DFT results

r²SCAN predicts that S at the Σ7 (321)[-111] symmetric tilt grain boundary in fcc Cu (one solute atom per 0.96 nm²) (remark: this method missed its lab check) has an E_seg at the most favorable segregation site, relative to a substitutional site in bulk Cu (negative if bound) of -1.09 eV.
r²SCAN gives Sn segregant at the N-terminated Cu(111)/WC-type TaN(0001) coincidence interface (substitutional at the Cu site under greatest compression, 0.66 nm² per solute, 4:3 supercell matching, rotation 30°, in-plane strain in TaN of -0.6% and -0.6%) (remark: not checked against measurements; an idealized interface, with no sites tried inside the TaN) an E_seg vs. substitutional solute in bulk Cu (E_seg < 0: segregation favored) of 0.49 eV.